{"compound": "gas-phase reaction Zr(iPr)(NMe2)3 → Zr(NMe2)3 + iPr", "method": "PBE0-D3(BJ)", "reactant Zr-C distance to the leaving group [angstrom]": 2.273, "sum of Wiberg-Mayer bond orders to the leaving ligand": 0.75, "relaxed force constant of the bond that breaks [N/m]": 157, "QTAIM charge of the leaving ligand in the reactant [e]": -0.57, "electronic dissociation energy with fragments kept at their geometries in the reactant [kJ/mol]": 311}